compound & space group & functional & result \\
\hline
YZrFe$_6$B$_4$ & No. 47 & DFT (r2SCAN) & electric field gradient V$_{zz}$ at Y 3.85 ×10²¹ V/m²; EFG asymmetry parameter η at the Y site 0.10; electric field gradient V$_{zz}$ at Zr 0.96 ×10²¹ V/m²; EFG asymmetry parameter η at the Zr site 0.87; Zr quadrupolar coupling constant C$_Q$ (absolute value) 4.10 MHz; highest Zr NQR frequency 1.11 MHz \\
NbCrIr$_6$ & No. 187 & DFT (r2SCAN) & electric field gradient V$_{zz}$ at Nb -2.94 ×10²¹ V/m²; EFG asymmetry parameter η at the Nb site 0.00; Nb quadrupolar coupling constant C$_Q$ (absolute value) 22.8 MHz; highest Nb NQR frequency 3.79 MHz; electric field gradient V$_{zz}$ at Cr -0.87 ×10²¹ V/m²; EFG asymmetry parameter η at the Cr site 0.00 \\